{"formula": "HfO2", "sg": "Pca21", "case": "Mg on Hf's site next to Ti on Hf's site, charge -1, spin 1/2, about C1 symmetry, nucleus: O with 1 Mg at 2.08 Å and 2 Hf at 2.24 to 2.25 Å, with the most spin", "xc": "PBEsol on HSE06 geometries", "remark": "this charge is never the stable one; the electron may be partly the host's own", "isotropic ¹⁷O HFCC [MHz]": -26.5, "¹⁷O anisotropic HFCC A_aniso (A∥ = A_iso + 2A_aniso) [MHz]": -90.7, "¹⁷O quadrupole coupling constant [MHz]": -9.51, "spin density integrated over the atom's Voronoi cell [electrons]": 0.613}
{"formula": "alpha-Al₂O₃", "sg": "R-3c", "case": "Hf atom occupying an Al lattice site complexed with a Zn atom occupying an Al lattice site, charge +1, spin 1/2, about C1 symmetry, nucleus: O with 4 Al at 1.86 to 1.99 Å, 2.4 Å from the atom with the most spin", "xc": "r²SCAN on HSE06 geometries", "remark": "HSE06, which gave the structure, may spread the hole too far; in a test radical the isotropic part was over 25% off the all-electron value", "isotropic ¹⁷O HFCC [MHz]": -13.8, "¹⁷O anisotropic HFCC A_aniso (A∥ = A_iso + 2A_aniso) [MHz]": -13.3}